Computed values

- Nb4Fe4Si7 (space group I4/mmm), (211) surface: r2SCAN work function 4.25 eV
- (0001) trigonal Ag6CaGe2 surface (space group P-3m1): r2SCAN+rVV10 work function 2.34 eV
- (001) tetragonal Os2Si2Y surface (space group I4/mmm): r2SCAN work function 2.45 eV
- ε-NbN (space group P63/mmc), (10-11) surface: r2SCAN work function 3.95 eV; vs experimental value: NbN (phase not stated): work function = 3.92 eV
- (32-51) rhombohedral MoV6 surface (space group R-3): r2SCAN work function 4.31 eV
- (101) monoclinic Al2Li3Zn surface (space group P2_1/m): r2SCAN work function 2.77 eV
- Nb6AlSn (space group Pm-3), (211) surface: r2SCAN work function 3.91 eV
- ZrFe4Al (space group F-43m), (100) surface: r2SCAN work function 4.37 eV
- (013) orthorhombic BFeW surface (space group Pnma): r2SCAN work function 4.71 eV
- (101) orthorhombic AgGe2Te3 surface (space group Immm): r2SCAN+rVV10 work function 4.85 eV
- (102) tetragonal MgTh surface (space group P4/nmm): PBEsol work function 3.69 eV
- (001) monoclinic CuSb3Zr2 surface (space group P2_1/m): r2SCAN+rVV10 work function 4.62 eV
- TcCo2Ga4 (space group P4/mmm), (111) surface: r2SCAN work function 4.24 eV
- (101) orthorhombic CaInRh surface (space group Pnma): r2SCAN work function 2.98 eV
- (130) orthorhombic CPdZr3 surface (space group Cmcm): r2SCAN work function 3.72 eV
- (211) Heusler AlPd2Zr surface: r2SCAN work function 3.85 eV